First-principles data

According to r2SCAN, orthorhombic LaO₃Sc in Pnma, No. 62 has an a-axis lattice thermal conductivity at room temperature (r2SCAN, phonon BTE) of 4.69 W m-1 K-1, a phonon thermal conductivity along b at room temperature from r²SCAN Boltzmann transport calculations of 5.22 W m-1 K-1, a κ_L along c at room temperature (r2SCAN-BTE) of 5.55 W m-1 K-1, a mean free path above which phonons carry half of the heat at room temperature (Boltzmann transport, r²SCAN) of 69.9 nm, an average LTC at room temperature excluding isotope scattering, from r2SCAN Boltzmann transport calculations of 5.16 W m-1 K-1 and a four-phonon contribution to the total scattering rate of heat-carrying phonons at room temperature (BTE, r2SCAN) of 7.3 %.